compound  space group  functional  result
monoclinic Np2K5F12  C2/m  r²SCAN  absolute local spin moment on Np including SOC 2.90 Bohr magnetons; net spin moment μS from a spin-orbit calculation 6.74 μB per formula unit
trigonal TcTlKBr6  P-31c  r2SCAN+rVV10  absolute local spin moment on Tc including SOC 2.18 Bohr magnetons
tetragonal SnTaRu2  I4/mmm  r²SCAN  absolute local spin moment on Ru including SOC 0.57 Bohr magnetons
Ta5CrMn4  P4/mmm  r²SCAN  absolute local spin moment on Cr including SOC 0.97 Bohr magnetons; net spin moment μS from a spin-orbit calculation 0.79 μB per formula unit
orthorhombic VNiTe2  Pmna  r2SCAN+rVV10  absolute local spin moment on V including SOC 1.73 Bohr magnetons
monoclinic AuMn2Br8  C2/m  r2SCAN+U+rVV10  absolute local spin moment on Mn including SOC 4.27 Bohr magnetons; net spin moment μS from a spin-orbit calculation 9.01 μB per formula unit
Eu4P2I3  P-3m1  r2SCAN+rVV10  absolute local spin moment on Eu including SOC 6.65 Bohr magnetons; net spin moment μS from a spin-orbit calculation 26.92 μB per formula unit
BaSrCa2Pt  P4/mmm  r²SCAN  absolute local spin moment on Ba including SOC 0.23 Bohr magnetons; net spin moment μS from a spin-orbit calculation 0.88 μB per formula unit
trigonal NpNaCsF6  P-31c  r²SCAN  absolute local spin moment on Np including SOC 2.44 Bohr magnetons; net spin moment μS from a spin-orbit calculation 2.87 μB per formula unit
orthorhombic PuMnBa2Se5  Cmc21  r2SCAN+rVV10  absolute local spin moment on Mn including SOC 4.11 Bohr magnetons; absolute local spin moment on Pu including SOC 4.18 Bohr magnetons; net spin moment μS from a spin-orbit calculation 8.86 μB per formula unit
monoclinic Tc3Np2Si4  P21/c  r²SCAN  absolute local spin moment on Np including SOC 3.18 Bohr magnetons; absolute local spin moment on Tc including SOC 0.18 Bohr magnetons; net spin moment μS from a spin-orbit calculation 6.46 μB per formula unit
tetragonal Al3Pt4MnY2  P-4m2  r²SCAN  absolute local spin moment on Mn including SOC 3.82 Bohr magnetons
trigonal CuBaTeO6  P312  r²SCAN  absolute local spin moment on Cu including SOC 0.45 Bohr magnetons
tetragonal Pt2PdFe  P4/mmm  r²SCAN  absolute local spin moment on Fe including SOC 3.34 Bohr magnetons; absolute local spin moment on Pd including SOC 0.19 Bohr magnetons; absolute local spin moment on Pt including SOC 0.34 Bohr magnetons; net spin moment μS from a spin-orbit calculation 4.08 μB per formula unit
cubic InPtBa2O6  Fm-3m  r²SCAN  absolute local spin moment on Pt including SOC 0.12 Bohr magnetons; net spin moment μS from a spin-orbit calculation 0.35 μB per formula unit
tetragonal VSbO4 (vanadium antimonate)  I41md  r²SCAN  absolute local spin moment on V including SOC 1.51 Bohr magnetons; net spin moment μS from a spin-orbit calculation 2.00 μB per formula unit
tetragonal PtMn3  P-4m2  r²SCAN  absolute local spin moment on Mn including SOC 3.84 Bohr magnetons
tetragonal AuMnSc2C  P4/mmm  r²SCAN  absolute local spin moment on Mn including SOC 2.98 Bohr magnetons
U3NpOs2  Cm  r²SCAN  absolute local spin moment on Np including SOC 2.22 Bohr magnetons
MnFe2AuN  P4/mmm  r²SCAN  absolute local spin moment on Mn including SOC 3.26 Bohr magnetons; absolute local spin moment on Fe including SOC 2.58 Bohr magnetons; net spin moment μS from a spin-orbit calculation 9.06 μB per formula unit
trigonal CrPbRbF6  P3  r2SCAN+U  absolute local spin moment on Cr including SOC 2.38 Bohr magnetons; net spin moment μS from a spin-orbit calculation 3.00 μB per formula unit
MgCoSnO4  Imma  r2SCAN+U  absolute local spin moment on Co including SOC 2.61 Bohr magnetons
hexagonal Bi2RhY6  P-62m  r2SCAN+rVV10  absolute local spin moment on Rh including SOC 0.16 Bohr magnetons; net spin moment μS from a spin-orbit calculation 3.39 μB per formula unit
Cs2Y2UTe6  C2/m  r2SCAN+rVV10  absolute local spin moment on U including SOC 2.02 Bohr magnetons
tetragonal SnMgPuH  P4/nmm  r²SCAN  absolute local spin moment on Pu including SOC 4.37 Bohr magnetons
monoclinic Pb2CuAs2O8  C2/m  r²SCAN  absolute local spin moment on Cu including SOC 0.67 Bohr magnetons
orthorhombic PtAc4LiO8  Cmmm  r²SCAN  absolute local spin moment on Pt including SOC 0.32 Bohr magnetons
orthorhombic Cu2TlO2  Imma  r2SCAN+U  absolute local spin moment on O including SOC 0.16 Bohr magnetons
monoclinic PdCuTlCl6  C2  r2SCAN+rVV10  absolute local spin moment on Cu including SOC 0.58 Bohr magnetons; absolute local spin moment on Pd including SOC 0.52 Bohr magnetons
triclinic Pu2HgF7  P-1  r2SCAN+U  absolute local spin moment on Pu including SOC 3.84 Bohr magnetons; net spin moment μS from a spin-orbit calculation 8.70 μB per formula unit
monoclinic FeYbCaN2  C2/m  r²SCAN  absolute local spin moment on Yb including SOC 0.24 Bohr magnetons; absolute local spin moment on Fe including SOC 2.61 Bohr magnetons
TaFe2Al5  I4/mmm  r²SCAN  absolute local spin moment on Fe including SOC 2.13 Bohr magnetons